DFT results

compound, symmetry, theory, elastic constant C44 [GPa], Poisson's ratio (Hill average), longitudinal speed of sound in a polycrystal [km/s], transverse speed of sound in a polycrystal [km/s], elastic Debye temperature [K]
Al5N3P2, R-3m, PET-OMAD-S (machine-learned potential), 116.4, 0.295, 8.771, 4.731, 709.0